Calculated properties

Formula & Symmetry & System & Theory & Lowest zone-centre optic mode frequency (negative when imaginary) [cm⁻¹] \\
\hline
tin platinum sulfide SnPtS$_4$ & P2/m & ε$_{biax}$ = -1% in the (100) plane & PET-OMat-S+D3(BJ) (machine-learned potential) & 102.0 \\
tungsten molybdenum sulfide WMoS$_4$ & - & freestanding sheet & PBE+U & 137.3 \\
titania & P3$_2$21 & (0001) biaxial strain, ε$_∥$ = +1.6%, ε$_⊥$ = 0 & GFN1-xTB (tight binding) & 69.76 \\
ZrSi2Ge3 & P3m1 & - & PET-OMat-S (machine-learned potential) & -25.80 \\